Simulation summary

With RPBE on rescaled r2SCAN geometries, we obtain for a free-standing 2 nm diameter [110] nanowire of WSi2 [I4/mmm] (106 atoms per repeat, as W36Si70) a density of states at the Fermi level of 0.470 states/(eV atom). Calculations on randomly distributed substitutional Cl on N sites in tantalum nitride TaN [Fm-3m] (12.0 defects per 100 lattice sites, i.e. 24% of the N sublattice) with r2SCAN on PBEsol geometries (remark: the perfect host distorts too; the lattice partly rebuilt itself on relaxing; a cell changed shape, which a film might not allow; not fully relaxed) yield a density of states at the Fermi level of 0.32 states/(eV atom). Calculations on a freestanding 5.05-nm-thick (110)-oriented thin film of Rh-Al compound RhAl [Pm-3m] (24-layer slab) with PBEsol + non-self-consistent spin-orbit coupling on rescaled r2SCAN geometries yield a density of states at the Fermi level of 0.250 states/(eV atom). Calculations on randomly distributed substitutional Ta on Sc sites in Al-Sc compound Al3Sc [Pm-3m] (5.8 defects per 100 lattice sites, i.e. 23% of the Sc sublattice) with LDA on PBEsol geometries yield a density of states at the Fermi level of 0.35 states/(eV atom). Calculations on randomly distributed substitutional W on Al sites in Ru-Al compound RuAl [Pm-3m] (6.1 defects per 100 lattice sites, i.e. 12% of the Al sublattice) with r2SCAN on PBEsol geometries yield a density of states at the Fermi level of 0.61 states/(eV atom). With GGA-PBEsol, we obtain for randomly placed Ru atoms on Al sites in Al [Fm-3m] (5.8 per 100 lattice sites) a density of states at the Fermi level of 0.39 states/(eV atom). Calculations on site-exchange disorder in Al-Ti compound Al3Ti [I4/mmm] (D022 structure, Bragg-Williams order parameter 0.50 (1 = perfect order, 0 = random), initialized ferromagnetically) with GGA-PBEsol (remark: a cell changed shape, which a film might not allow; relaxed without spin) yield a density of states at the Fermi level of 0.57 states/(eV atom) and an energy above the perfect crystal of 0.164 eV/atom. Calculations on a suspended 1.17 nm diameter [100]-oriented nanowire of Au-Al compound AuAl2 [Fm-3m] (36 atoms/cell, cell formula Al24Au12) with PBEsol on rescaled r2SCAN geometries (remark: partly reconstructed from the ideal cut) yield a density of states at the Fermi level of 0.702 states/(eV atom). With GGA-PBEsol, we obtain for randomly placed Ru atoms on Al sites in Ru2Al3 [I4/mmm] (3.0 per 100 lattice sites, or 5% of the Al sites, begun with parallel moments) (remark: relaxed without spin) a density of states at the Fermi level of 0.40 states/(eV atom). Calculations on randomly distributed substitutional F on N sites in hafnium nitride HfN [Fm-3m] (12.0 defects per 100 lattice sites, i.e. 24% of the N sublattice) with LDA on PBEsol geometries (remark: the lattice partly rebuilt itself on relaxing; a cell changed shape, which a film might not allow) yield a density of states at the Fermi level of 0.32 states/(eV atom). Calculations on a freestanding 1.22-nm-thick (100)-oriented thin film of Pt-Al compound PtAl [P2_13] (thickness 10 atomic layers, each face terminated by Al and Pt and cut 0.92 Å above the subsurface Al/Pt layer, ordered H adatoms on the top face only, areal density 4.2 nm⁻²) with r²SCAN yield a density of states at the Fermi level (per atom of the conductor) of 0.217 states/(eV atom). With PBEsol on rescaled r2SCAN geometries, we obtain for a free-standing 0.73 nm thick (001) film of HfSi2 [Cmcm] (4 atomic layers) a density of states at the Fermi level of 0.357 states/(eV atom). With LDA on PBEsol geometries, we obtain for Ru36Si24O40 (amorphous) (formed by rapid cooling of the melt) (remark: its elements have begun to separate, so it may depend on the cell's size; a learned potential made the glass) a density of states at the Fermi level of 0.46 states/(eV atom). With LDA on PBEsol geometries, we obtain for randomly placed Ag atoms on Cu sites in Cu [Fm-3m] (25.0 per 100 lattice sites) a density of states at the Fermi level of 0.30 states/(eV atom). With LDA on PBEsol geometries, we obtain for randomly distributed substitutional Re on W sites in W [Im-3m] (concentration of 25.0 per 100 host sites) a density of states at the Fermi level of 0.71 states/(eV atom). Calculations on random vacancies on the Y sublattice of Y-Al compound YAl [Cmcm] (6.2 defects per 100 lattice sites, i.e. 12% of the Y sublattice) with GGA-PBEsol (remark: even the perfect host changes shape in PBEsol, so it may not keep this structure; the lattice partly rebuilt itself on relaxing; a cell changed shape, which a film might not allow) yield a density of states at the Fermi level of 0.89 states/(eV atom).